Calculated properties

With HSE, we obtain for a Zn-on-La substitution in hexagonal lanthanum oxide (charge -2, spin 1/2, about Cs symmetry, nucleus: La with 7 O at 2.34 to 2.76 Å, 6.16 Å from the atom with the most spin) (remark: this charge is never the stable one; the isotropic part lacks core polarization) a ¹³⁹La Fermi contact hyperfine coupling of 30.5 MHz and a b(¹³⁹La) (A∥ = a<sub>iso</sub> + 2b) of 0.21 MHz.
With r2SCAN on HSE06 geometries, we obtain for a La-on-Zr substitution complexed with a F-on-O substitution in HZO in Pc, no. 7 (polar orthorhombic phase, Hf and Zr in alternate (001) planes, charge -1, spin 1/2, on the O site with 1 Hf and 2 Zr at a mean 2.11 Å, about C1 symmetry, nucleus: La with 7 O at 2.21 to 2.91 Å and 1 F at 2.45 Å, part of the defect, 4.02 Å from the atom with the most spin) (remark: hardly checked against measurements for such a metal; this charge is never the stable one; the isotropic part lacks core polarization) a ¹³⁹La Fermi contact hyperfine coupling of -0.91 MHz and a b(¹³⁹La) (A∥ = a<sub>iso</sub> + 2b) of 0.18 MHz.
With r2SCAN on HSE06 geometries, we obtain for a Si-on-Hf substitution complexed with a La-on-Hf substitution in polar orthorhombic hafnium oxide in Pca2<sub>1</sub>, no. 29 (charge 0, spin 1/2, about C1 symmetry, nucleus: La with 8 O at 2.32 to 2.90 Å, part of the defect, 4.54 Å from the atom with the most spin) (remark: a lower, rearranged state exists; the electron may be partly the host's own; the isotropic part lacks core polarization) a ¹³⁹La Fermi contact hyperfine coupling of 37.1 MHz and a b(¹³⁹La) (A∥ = a<sub>iso</sub> + 2b) of 10.2 MHz.